Computed values

We ran r2SCAN + one-dimensional multiphonon theory with HSE06 coupling on a complex of an yttrium dopant on an aluminum site and a missing oxygen atom in α-Al$_{2}$O$_{3}$ in R$\bar{3}$c (μ$_{tot}$(q = 0) = 0 μB, μ$_{tot}$(q = -1) = 1 μB) (remark: such values missed their lab check badly, and real capture can be far faster) and found that its electron capture cross section by direct multiphonon emission at 300 K for the defect in charge state 0 is 1.6e-16 cm².
We ran HISS + one-dimensional multiphonon theory with HSE06 coupling on a vacancy of O in α-quartz GeO2 in P3121 (net spin 1 μB at charge +1 and 0 μB at charge 0, in a metastable form at charge +1) (remark: one charge is never the lowest (negative U); such values missed their lab check badly, and real capture can be far faster) and found that its hole-capture cross section of the 0 charge state at 300 K, direct multiphonon process is 1.2e-15 cm².